DFT results

Sc$_{3}$CuAl$_{2}$ (space group P4/mmm), (101) surface plane, 6.1 Å thick; PBEsol; work function 3.83 eV
Sr6Sn2O (space group P21/c), neutral Sr vacancy (site 2 of 3), 36-atom cell; PBEsol+D3 (remark: doubtful: the run may have ended in a false, metastable or unconverged electronic or spin state); net spin moment of the cell 0.001 μB; largest spin moment on one atom 0.000 μB
Ag$_{2}$CuSnTe$_{4}$ (space group I$\bar{4}$2m), (100) surface plane, 15.3 Å thick; HISS; work function 5.27 eV
Li2HgSiSe4 (space group I-42m), (100) surface, 8.6 Å film; r2SCAN; surface energy 0.52 J/m2